Computed values

Compound  Symmetry  Theory  Formation energy [eV per atom]  lab value
Li₃Mn₂BeP₃  Imm2  r2SCAN+rVV10  -0.65  -
La2ScAlO6  R-3  r2SCAN  -3.71  -
WMoO₆  P2/c  HSE06  -1.99  -
K4Na5Rh2O9  P-1  r2SCAN  -1.25  -
Cs₃HgI₅  I4/mcm  PBE  -1.17  -
LaI₃  Cmcm  r2SCAN+rVV10  -1.77  formation enthalpy = -668.9 kJ/mol, or -1.733 eV/atom (298 K)
FeF₂  P2/m  r2SCAN+U  -2.48  FeF2 (tetragonal, P42/mnm): formation enthalpy = -707.1 kJ/mol, or -2.443 eV/atom (298 K)
Zr₂Ir₂Si  C2/m  PBE  -0.89  -
AlPO₄  Cc  r2SCAN0  -2.94  AlPO4 (hexagonal, P3121): formation enthalpy = -1734 kJ/mol (298.15 K)
Dy₂CO  R3̄m  r2SCAN  -1.98  -
GaBP₂O₈  I4̄  r2SCAN  -2.38  -
Na6Si2O7  P-1  r2SCAN  -2.38  Na6Si2O7 (phase not stated): formation enthalpy = -3583 kJ/mol (298 K)
LiBH4  Ama2  PBE  -0.32  LiBH4 (Pnma): formation enthalpy = -184.7 kJ/mol (298 K)
Ba2Ga3Si  P-6m2  r2SCAN  -0.56  -
K₄NaAl₅Te₁₀  I4/m  HSEsol  -0.90  -
ZrW4C5  P63/mmc  PBE  -0.24  -
BaZnNpN₃  P2₁/m  r2SCAN  -1.03  -
KNaF₂  Fd3̄m  r2SCAN  -2.90  -
Ba₃Lu₄O₉  R32  PBE  -3.16  -
Cs₅NaSe₃  Amm2  r2SCAN+rVV10  -1.30  -
V₂Fe₈C  Cmmm  r2SCAN  -0.06  -
NiP  P2₁/c  PBE  -0.43  -
Tl₂ZnSnSe₄  P4₂/mcm  r2SCAN+rVV10  -0.53  -
layered antiperovskite Li₇O₂Br₃  -  PBE  -1.68  -
Lu₂Mg₂Co₁₅  P3̄m1  r2SCAN  0.01  -
YUS₂  R3̄m  r2SCAN  -2.01  -
Li₂MgZrO₄  I4̄m2  r2SCAN  -2.96  -
Cs₂BaXeO₆  Fm3̄m  r2SCAN  -0.97  -
K₂Fe₂O(AsO₄)₂  Pnma  r2SCAN+U  -1.77  -
Mn₃Cu₃Ga₂  P6̄m2  r2SCAN  -0.09  -
Sn2P2S6  P-1  r2SCAN+rVV10  -0.41  -
Li3CuO3  P42/mnm  r2SCANh  -1.61  -